Simulation summary

When CsUSeS (R3m) is calculated with r2SCAN+rVV10, the optical absorption per unit volume of a small spherical particle in water between 400 and 700 nm is 3.0 μm²/μm³ and the optical absorption per unit volume of a small spherical particle in water between 700 and 1350 nm is 8.2 μm²/μm³.
We ran r2SCAN+rVV10 on Ag(O2)F (Cmcm) and found that its c-axis hole mass m_h,c is 2.7 m₀, its hole effective mass along the a axis is 4.5 m₀ and its hole eff. mass (b direction) is 25 m₀.
We ran r2SCAN meta-GGA on CsCrTe2O8 (P-3) and found that its electron effective mass in the ab plane is 0.59 m₀ and its electron effective mass along [001] is 1.1 m₀.
We ran r2SCAN meta-GGA on Ca2Zn2Al (Immm) and found that its reflectivity at 450 nm is 58 %, its reflectivity at 550 nm is 68 %, its reflectivity at 633 nm is 70 % and its reflectivity at 650 nm is 70 %.
When Rb2NaNbOF5 (I4mm) is calculated with r2SCAN meta-GGA, the F 2p orbital occupancy per atom is 5.7 and the centre of gravity of the occupied F 2p states with respect to the top of the valence band is -6.41 eV.
When In(SeH)Se (Cc) is calculated with r2SCAN+rVV10, the electron mass parallel to the b-axis is 0.17 m₀, the electron effective mass at 4° from c* is 0.18 m₀ and the effective electron mass at 4° to the a direction is 0.21 m₀.
We ran r2SCAN meta-GGA on Mg4Ag5Ga2 (C2/m) and found that its Ag 4d orbital occupancy per atom is 9.8, its Ag 4d-band center vs. E_F (occupied states) is -5.48 eV, its Ga 4s orbital occupancy per atom is 1.6, its Ga 4s-band center vs. E_F (occupied states) is -6.37 eV, its Ga 4p orbital occupancy per atom is 3.1 and its Ga 4p-band center vs. E_F (occupied states) is -3.10 eV.
When YCu2Zn2 (P4/nmm) is calculated with r2SCAN meta-GGA, the imaginary part of the interband dielectric function at 3 eV is 5.8 and the imaginary part of the interband dielectric function at 5 eV is 6.5.
We ran r2SCAN meta-GGA on VZnSn4 (P4/mcc) and found that its mean atoms-in-molecules (AIM) basin volume for V is 12.8 Å^3, its mean atoms-in-molecules (AIM) basin volume for Zn is 17.2 Å^3 and its mean atoms-in-molecules (AIM) basin volume for Sn is 25.2 Å^3.
We ran r2SCAN meta-GGA on Y2NiCu3Al4 (P-4m2) and found that its avg. Bader charge (Y) is 1.71 e, its avg. Bader charge (Ni) is -1.77 e, its avg. Bader charge (Cu) is -2.10 e and its avg. Bader charge (Al) is 1.17 e.
We ran r2SCAN meta-GGA on HfZr2Ni2 (P4/mbm) and found that its avg. Bader charge (Hf) is 0.62 e, its avg. Bader charge (Zr) is 1.30 e and its avg. Bader charge (Ni) is -1.61 e.
When CeNCl (R-3m) is calculated with r2SCAN+rVV10 shifted to the HSE06 gap, the calculated energy difference ΔE (absorption onset minus band gap) is 0.10 eV, the direct absorption onset at α = 10 μm⁻¹ is 2.34 eV, the absorption coefficient at 589 nm from direct transitions is 0.00 per μm and the limiting efficiency of a 0.5-micrometre-thick solar cell based on the direct absorption spectrum is 15.8 %.
We ran r2SCAN meta-GGA on Zr6Sb2N (C2/m) and found that its reflectivity at 450 nm is 48 %, its reflectivity at 550 nm is 52 %, its reflectivity at 633 nm is 54 % and its reflectivity at 650 nm is 54 %.
We ran r2SCAN meta-GGA on TiFePtGa (F-43m) and found that its imaginary part of the interband dielectric function at 3 eV is 18 and its imaginary part of the interband dielectric function at 5 eV is 9.0.
When Ca3ZnSn2 (Pnma) is calculated with r2SCAN meta-GGA, the electric field gradient V_zz at Zn is 7.72 ×10²¹ V/m², the Zn quadrupolar asymmetry parameter η_Q is 0.01, the magnitude of the Zn quadrupole coupling constant is 22.8 MHz and the highest Zn NQR frequency is 6.84 MHz.
We ran r2SCAN meta-GGA on CrSbSe (P21/c) and found that its energy separation to the next valence band of the same spin is 0.47 eV.
When TaAu3 (P-6m2) is calculated with r2SCAN meta-GGA, the mean atoms-in-molecules (AIM) basin volume for Ta is 15.1 Å^3 and the mean atoms-in-molecules (AIM) basin volume for Au is 18.5 Å^3.
We ran r2SCAN meta-GGA on CaPd3O4 (Pm-3n) and found that its shear modulus μ is 61.1 GPa, its Young's modulus (Y) is 165 GPa, its Poisson's ratio (μ) is 0.35, its crystallographic density D_x is 7.35 g/cm3, its inverse volume compressibility is 184 GPa and its universal elastic anisotropy index is 0.27.
When Ba8Al10O5(BO3)12 (P-1) is calculated with r2SCAN meta-GGA, the Ba 5p orbital occupancy per atom is 5.9, the centre of gravity of the occupied Ba 5p states with respect to the top of the valence band is -10.29 eV, the Al 3p orbital occupancy per atom is 0.7, the centre of gravity of the occupied Al 3p states with respect to the top of the valence band is -3.98 eV, the B 2p orbital occupancy per atom is 1.1 and the centre of gravity of the occupied B 2p states with respect to the top of the valence band is -4.45 eV.
When ScSeI (Pmmn) is calculated with r2SCAN+rVV10 shifted to the HSE06 gap, the calculated energy difference ΔE (absorption onset minus band gap) is 0.33 eV, the direct absorption onset at α = 10 μm⁻¹ is 2.98 eV, the absorption coefficient at 589 nm from direct transitions is 0.00 per μm and the limiting efficiency of a 0.5-micrometre-thick solar cell based on the direct absorption spectrum is 9.4 %.
We ran r2SCAN+rVV10 on ordered TlI0.5Br0.5 (P4/mmm) and found that its electron effective mass m_n* (density of states) is 0.53 m₀, its effective density of states for electrons at T = 300 K is 9.8e+18 cm⁻³, its energy separation to the next conduction band is 0.41 eV, its m_h* is 0.36 m₀, its m_dh* is 0.61 m₀ and its 300 K effective density of valence-band states N_V is 1.2e+19 cm⁻³.
We ran r2SCAN + spin-orbit coupling on Ba5TeS4 (C2/m) and found that its spin-splitting energy ΔE (VB) is 0.00 meV, its valence-band spin-splitting strength α_v is 0.00 eV Å, its conduction-band spin splitting Δ_c is 0.00 meV and its spin-splitting parameter α of the conduction band is 0.00 eV Å.
We ran r2SCAN+U+rVV10 on BeCoI4 (I-4) and found that its modulus of the Co atomic spin moment with SO coupling is 2.58 μ_B.
We ran r2SCAN+rVV10 on La3ZnGaSe7 (P63) and found that its avg. Bader charge (La) is 1.87 e, its avg. Bader charge (Zn) is 0.64 e, its avg. Bader charge (Ga) is 1.07 e and its avg. Bader charge (Se) is -1.05 e.